DFT results

## Nb4CoP (space group P4/mcc)
r2SCAN results
formation energy per atom: -0.46 eV atom⁻¹

## Ag3 Ni1 Pt3 Sn1 (space group Amm2, no. 38)
SevenNet-l3i5 (machine-learned potential) results
bulk elastic modulus: 155 GPa